Simulation summary

DFT-r2SCAN gives Ca₂NiPd₂ (space group Immm) an absolute value of the nuclear quadrupole coupling constant of nickel of 3.50 MHz, a Ni NQR frequency ν_NQR (highest line) of 1.80 MHz, a principal EFG component V_zz at the Pd site of -9.71 ×10²¹ V/m², an EFG asymmetry parameter η at the Pd site of 0.99, an absolute value of the nuclear quadrupole coupling constant of palladium of 155 MHz and a Pd NQR frequency ν_NQR (highest line) of 41.0 MHz.
DFT-r2SCAN predicts that LaYMo₂Si₂C (space group Cm) has an unscreened intraband plasma energy of 1.90 eV, a lowest of the three principal unscreened plasma energies of 1.55 eV, an energy of the lowest-lying plasmon of 15.93 eV, a percentage of solar radiation absorbed by an opaque slab of 48 %, a T_lum (film thickness 10 nm) of 23 % and a spectral width of the indefinite-permittivity range of 0.00 eV.
DFT-r2SCAN predicts that Ba₅Sr₂Au₄ (space group C2/m) has a Fermi-level DOS projected onto Ba 5d orbitals (per eV per Ba atom) of 0.89, a Fermi-level DOS projected onto Sr 4d orbitals (per eV per Sr atom) of 0.62 and a Fermi-level DOS projected onto Au 5d orbitals (per eV per Au atom) of 0.033.
DFT-r2SCAN predicts that La₅Rh₂In₂ (space group Cmce) has a ρλ product along the least favorable axis of 38.4 ×10⁻¹⁶ Ω m².
DFT-r2SCAN predicts that Rb4NpF10 (space group I4/m) has a theoretical bandgap energy of 0.10 eV.
DFT-r2SCAN gives ordered Ba₀.₅Sr₀.₅Al₂O₄ (space group Imm2) an absolute value of the nuclear quadrupole coupling constant of strontium of 34.2 MHz, a Sr NQR frequency ν_NQR (highest line) of 5.33 MHz, a principal EFG component V_zz at the Al site of -0.62 ×10²¹ V/m², an EFG asymmetry parameter η at the Al site of 0.71, an absolute value of the nuclear quadrupole coupling constant of aluminum of 2.21 MHz and an Al NQR frequency ν_NQR (highest line) of 0.613 MHz.
DFT-HSE06 gives LiCeSn₂Br₈ (space group P2/m) a theoretical direct gap E_g^dir of 3.39 eV.
DFT-HSE06 predicts that Li₆CoBr₆Cl₂ (space group R3̄m) has a theoretical bandgap energy of 3.77 eV.
r²SCAN+rVV10 predicts that C₇H₂NBr₃ (space group P2₁/m) has an n-type DOS effective mass of 3.9 mₑ, a conduction band effective density of states N_c at 300 K of 1.9e+20 cm^-3, a splitting between the lowest and second-lowest conduction bands of 0.00 eV, an effective mass of a hole (m*_h) of 2.4 mₑ, an effective hole mass for density of states calculations of 2.6 mₑ and a valence band effective density of states N_v at 300 K of 1.1e+20 cm^-3.
DFT-r2SCAN gives CaLaAl (space group C2/m) a smallest aluminum–aluminum separation d_min of 2.68 Å, a d_NN(La–Al) of 3.23 Å and a d_NN(Ca–Al) of 3.29 Å.
DFT-HSE06 gives ordered Rb₁.₅Na₀.₅AgBi (space group Pm) a theoretical bandgap energy of 1.13 eV.
DFT-r2SCAN predicts that ordered Hf₀.₅Ti₀.₅Ta₇ (space group Cmmm) has an imaginary part of the interband dielectric function at 0.5 eV of 105, an imaginary part of the interband dielectric function at 0.75 eV of 33, an imaginary part of the interband dielectric function at 1 eV of 17, an imaginary part of the interband dielectric function at 1.25 eV of 12, an imaginary part of the interband dielectric function at 1.5 eV of 8.8 and an imaginary part of the interband dielectric function at 2 eV of 6.1.
DFT-r2SCAN predicts that MgB₄O₇ (magnesium tetraborate) (space group Cmcm) has a mean net atomic charge of Mg from Bader analysis of 1.78 e, a mean net atomic charge of B from Bader analysis of 2.44 e and a mean net atomic charge of O from Bader analysis of -1.65 e.
DFT-r2SCAN gives Ba2Pd3CuSb4 (space group P-4m2) a number of electrons in occupied 5p states per Ba atom of 6.0, a barycentre of the filled part of the Ba 5p band referenced to the Fermi energy of -13.48 eV, a number of electrons in occupied 4d states per Pd atom of 9.4, a barycentre of the filled part of the Pd 4d band referenced to the Fermi energy of -3.17 eV, a number of electrons in occupied 3d states per Cu atom of 9.8 and a barycentre of the filled part of the Cu 3d band referenced to the Fermi energy of -2.80 eV.
r²SCAN shifted to the HSE06 gap predicts that NaWSbO₆ (space group Imma) has an a-axis refractive index at 589 nm of 1.97, a RI at 589 nm (along b) of 2.08 and a refractive index n_c at 589 nm of 2.00.
DFT-HSE06 gives CdMnSnCl₆ (space group P3̄1c) a highest Mn on-site moment magnitude within atom-centered spheres of 4.50 μ_B.
DFT-r2SCAN gives Hf4MoAl3 (space group P4/mmm) an atomic volume of 18.5 Å^3/atom.
DFT-r2SCAN gives NaTl₃F₆ (space group Fm3̄m) an E(VB) − E(VB−1) of 0.00 eV.
DFT-r2SCAN predicts that Eu₄Mg₃H₁₄ (space group P6̄2m) has a mean net atomic charge of Eu from Bader analysis of 1.44 e, a mean net atomic charge of Mg from Bader analysis of 1.67 e and a mean net atomic charge of H from Bader analysis of -0.77 e.
r²SCAN+rVV10 predicts that La₂Sc₂CBi₂ (space group I4/mmm) has an ε_1 at 633 nm of 8.0 and an ε_2 at 633 nm of 8.8.
r²SCAN+rVV10 gives NaLiCeSe₃ (space group P2₁/m) an E(VB) − E(VB−1) of 0.03 eV.
DFT-r2SCAN gives YAu₂Zn₃ (space group C2/m) a number of electrons in occupied 4d states per Y atom of 2.3, a barycentre of the filled part of the Y 4d band referenced to the Fermi energy of -2.46 eV, a number of electrons in occupied 5d states per Au atom of 9.7, a barycentre of the filled part of the Au 5d band referenced to the Fermi energy of -5.10 eV, a number of electrons in occupied 3d states per Zn atom of 10 and a barycentre of the filled part of the Zn 3d band referenced to the Fermi energy of -7.63 eV.
DFT-r2SCAN predicts that FePt₄ (space group R3̄m) has a shear modulus of 73.4 GPa, a modulus of elasticity of 200 GPa, a Poisson's coefficient ν of 0.36, a crystallographic density D_x of 18.8 g/cm^3, an inverse volume compressibility of 247 GPa and a universal anisotropy index A^U of 1.3.
DFT-r2SCAN gives UMn₄P₂ (space group P4₂/mnm) an unscreened plasma frequency of 2.10 eV, a √⟨v_F²⟩ of 1.89 ×10⁵ m/s, an electrical resistivity times electron MFP of 23.7 ×10⁻¹⁶ Ω m², a lowest plasma frequency ω_p of 1.98 eV, a max. plasma freq. of 2.15 eV and a resistivity–mean free path product along the best axis of 22.0 ×10⁻¹⁶ Ω m².
DFT-r2SCAN gives antiperovskite Fe₃SnC a color coordinate L* of 73, an a* value of 0.00, a b* of 0.00 and a chroma C* of 0.00.
DFT-r2SCAN gives BaMgPdGe₂ (space group I4̄m2) an absolute value of the nuclear quadrupole coupling constant of magnesium of 0.889 MHz, a Mg NQR frequency ν_NQR (highest line) of 0.267 MHz, a principal EFG component V_zz at the Pd site of 1.13 ×10²¹ V/m², an EFG asymmetry parameter η at the Pd site of 0.00, an absolute value of the nuclear quadrupole coupling constant of palladium of 18.1 MHz and a Pd NQR frequency ν_NQR (highest line) of 5.43 MHz.
DFT-r2SCAN gives Hf2Zr (space group I4/mmm) an imaginary part of the interband dielectric function at 3 eV of 12 and an imaginary part of the interband dielectric function at 5 eV of 8.8.
DFT-r2SCAN gives NdCoSi₂ (space group Cmcm) a number of electrons in occupied 5d states per Nd atom of 2.4, a barycentre of the filled part of the Nd 5d band referenced to the Fermi energy of -2.71 eV, a number of electrons in occupied 3d states per Co atom of 8.0, a barycentre of the filled part of the Co 3d band referenced to the Fermi energy of -1.58 eV, a number of electrons in occupied 3p states per Si atom of 2.8 and a barycentre of the filled part of the Si 3p band referenced to the Fermi energy of -3.22 eV.
DFT-r2SCAN predicts that PdZr₂S₄ (space group Cm) has an incompressibility of 65 GPa.
DFT-r2SCAN predicts that Ta₂NbAlB₈ (space group P6/mmm) has a number of electrons in occupied 2p states per B atom of 2.6 and a barycentre of the filled part of the B 2p band referenced to the Fermi energy of -6.34 eV.
r²SCAN+rVV10 gives CdAl₄S₇ (space group Pmn2₁) a hole mass parallel to the c-axis of 3.4 mₑ, a hole effective mass along [100] of 3.5 mₑ and a hole effective mass along [010] of 17 mₑ.
r²SCAN+rVV10 gives Sn₃Te₂I₂ (space group C2/m) an electron effective mass along [010] of 0.18 mₑ, an electron effective mass m* parallel to the reciprocal axis a* of 0.31 mₑ and a m_e*[001] of 1.4 mₑ.